According to transition-state theory on r²SCAN+rVV10, the reaction O-H* + O-Si(OH)3* → (O)2Si(OH)2* + H2O (condensation; following O-H* + SiCl4 → O-SiCl3* + HCl and then O-SiCl3* + H2O → O-SiCl2(OH)* + HCl and then O-SiCl2(OH)* + H2O → O-SiCl(OH)2* + HCl and then O-SiCl(OH)2* + H2O → O-Si(OH)3* + HCl; the grafted Si is bonded to one O of the surface) on amorphous SiO2 with 4.1 × 10¹⁴ OH groups/cm² (calculated in a cell of 1.45 square nanometers) (remark: not checked against measurements; one patch of a glass that a learned potential made) has a log10 of the rate constant of crossing the barrier in s⁻¹ (100 °C) of -2.5, a log10 of the rate constant of crossing the barrier in s⁻¹ (200 °C) of 0.5, a log10 of the rate constant of crossing the barrier in s⁻¹ (300 °C) of 2.4 and a log10 of the rate constant of crossing the barrier in s⁻¹ (400 °C) of 3.8.
According to LC-ωPBE-D3(BJ)/SMD//B3LYP-D4 with no outer waters, the aqueous conversion of [PbBr(H2O)4]⁺ (roughly square pyramidal, singlet) to [PbBr(H2O)2]⁺ (trigonal pyramidal, singlet) (reaction balanced with liquid water) (remark: not checked against measurements) has a standard Gibbs energy change at 25 °C of -11.2 kJ/mol.
According to r²SCAN+rVV10, the reaction O-H* + HfCp(NMe2)3 → O-Hf(C5H5)(NMe2)2* + HNMe2 (first ligand exchange) on amorphous InGaZnO4 with 6.9 × 10¹⁴ OH groups/cm² (calculated in a cell of 1.16 square nanometers) (remark: this method missed its lab check on barriers; a barrierless path may exist; a higher saddle may lie on the way; one patch of a glass that a learned potential made) has an activation barrier (from the adsorbed state) of 1.21 eV, a transition-state energy (relative to the separated reactants) of -1.40 eV, a reverse barrier (from the adsorbed products) of 0.92 eV and an overall barrier (largest rise from any state to a later one, desorption included) of 1.21 eV.
At the HSE06 level, the complex formed by substitutional Bi and a lattice vacancy in Si (charge 0, spin 1/2, about Cs symmetry, nucleus: Si with 4 Si at 2.36 Å, 6.66 Å from the atom with the most spin) (remark: the ground state is unsure; may be spin-contaminated; rough, as it's sensitive to the k-mesh; the isotropic part lacks core polarization) shows a principal ²⁹Si hyperfine value (smallest in size) of 18.6 MHz, a principal ²⁹Si hyperfine value (middle in size) of 19.4 MHz and a principal ²⁹Si hyperfine value (largest in size) of 31.6 MHz.
According to rev-vdW-DF2, H2 on Al-terminated Al3Ta(110) with 17.2 preadsorbed Al atoms per nm² (1.4 nm² of surface per periodic cell) (remark: a stray imaginary mode, so a lower structure may lie near) has a H-H bond length within the adsorbate of 0.75 Å.
According to CCSD(T) with measured sublimation enthalpies, the reaction Ir(hfac)(CO)2(g) + 3 O3(g) + 9/2 H2(g) → Ir(s) + CF3CHO(g) + CO2(g) + 3 CO(g) + 3 O2(g) + CH4(g) + H2O(g) + 3 HF(g) (hfac: hexafluoroacetylacetonate) has a reaction enthalpy at 298 K of -12.41 eV.
At the r²SCAN molecular dynamics level, the recoil ejection of AlF from the surface of initially bare Al(110), then modified (added F: 8.9 per nm²) (kick along the outward normal to the group AlF as a whole, which has 4 Al-F and 1 Al-Al bonds to the surface and whose Al lies 1.43 Å below the highest atom, 0.90 nm² cell at 0 K) (remark: this method missed its lab check on differences between elements' cohesive energies; the threshold for a recoil of one of its atoms alone could be quite different) shows a threshold recoil energy of 11.4 eV and a ratio of the threshold recoil energy to the frozen-atom removal energy of 1.37.
According to HISS, interstitial O near the interface of amorphous La2O3 on amorphous SiO2 (2.0 Å into the amorphous SiO2 from interface 1, bonded to 1 La + 1 O + 1 Si at charge 0, bonded to 2 Si at charge -2) (remark: one site in one model; includes a wider rearrangement of the stack; not converged with the cell's size; the same calculation in HSE06 missed its lab check) has a transition level above valence band of amorphous La2O3 (0/-2) of 1.36 eV.
At the r²SCAN with a full core hole level, an O atom (neighbours Ga at 1.85 Å (which has 4 O), Ga at 1.86 Å (4 O), Ga at 1.96 Å (5 O); 3.0 Å from the defect) at an O vacancy (charge +2; the missing O was bonded to 3 Ga; nearest metals Ga at 2.2 Å, Ga at 2.6 Å, Ga at 2.6 Å, Ga at 3.1 Å and Ga at 3.2 Å) in amorphous In-Ga oxide (In:Ga = 1:2) (1 eV broadening, energy scale calibrated to ZnO's measured peak) (remark: not checked against measurements; a learned potential made the glass; includes a lasting rearrangement of the glass) shows a peak cross-section of the O K-edge absorption (1st of 2 peaks) of 1.21 Mb and a peak cross-section of the O K-edge absorption (2nd of 2 peaks) of 0.54 Mb.
According to r2SCAN, Zn/Si co-substituted wurtzite Al0.75Sc0.25N with cation-site fractions of 4.17% Zn and 4.17% Si (fully relaxed, one Al32Sc12Si2Zn2N48 SQS, lowest unconstrained polarization switching pathway found for 48 f.u.) (remark: not checked against measurements) has a switching barrier of 75.2 meV per formula unit.
According to HSE06 on r²SCAN+rVV10 geometries, a 90° ferroelectric domain wall lying in the (011) plane of Pca2_1 Hf0.5Zr0.5O2 in the head-to-tail configuration (a twin that exchanges b and c, by the operation (a,c,b), cations ordered in planes that alternate along a) (remark: not checked against measurements) has a calculated band gap (of a single domain, on the supercell's k-mesh) of 5.72 eV, a calculated band gap (with the walls, on the supercell's k-mesh) of 5.66 eV, a valence band edge relative to a single domain's of 0.06 eV, a conduction band edge relative to a single domain's of -0.01 eV and a size of the potential step across the wall of 0.21 eV.
At the PBEsol level, a 4-atom Pt cluster on β-Si3N4(10-10) with 4.5 NH2 and 4.5 NH per nm² (lowest form found, unreacted with the surface) (remark: the same calculation in r2SCAN+rVV10 missed its lab check; rests on an intact structure that is metastable against reacting with the surface; the program warned about an electronic state) shows a binding energy per atom against free atoms (positive if bound) of 4.45 eV.
At the vdW-DF2 level, MeOH adsorbed on bare WC(0001), ending in W (molecularly adsorbed at 1.14 per nm²) shows a shortest bond from adsorbate O to surface W of 2.36 Å.
According to r²SCAN ΔSCF on r²SCAN+rVV10 geometries, a surface O atom (bonded to Hf, and to Si of the adsorbate; accepting an H bond from O; level with the adsorbate-free surface's top heavy atom) beside the adsorbed product of the step O-H* + SiH2(NEt2)2 → O-SiH2(NEt2)* + HNEt2 on hydroxylated (-111) surface of monoclinic HfO2 with 2.3 terminal and 2.3 bridging OH groups per nm² (adsorbed at a surface density of 0.76 × 10¹⁴ per cm²) (remark: its lab check passed, but had no case like this; the product may have lower forms) has a core-level O 1s binding energy (from the vacuum level of the adsorbate-free surface, calibrated to one measured line) of 535.61 eV, a core-level O 1s binding-energy shift (relative to the substrate's own line) of 0.41 eV, an initial-state part of the O 1s shift (relative to the substrate's own line) of -0.25 eV and a final-state (screening) part of the O 1s shift (relative to the substrate's own line) of 0.66 eV.
At the r²SCAN+rVV10 on r²SCAN geometries level, cleavage on the (01-11) plane of Al2O3 (space group R-3c) (corundum-type structure, a corrugated cut whose sides interlock by 0.44 Å, with O outermost on both sides) (remark: not checked against measurements; may depend on the slab's thickness) shows a relaxed work of separation (both faces together, in the 1×1 cell) of 5.09 J/m².
At the r²SCAN+rVV10//rev-vdW-DF2 level, Co(PF3) adsorbed on the Co/Si-terminated CoSi2(110) surface (remark: the same calculation in rev-vdW-DF2 missed its lab check) shows a formation energy (against Co(s), HF(g), PH3(g) and H2(g)) of -4.14 eV.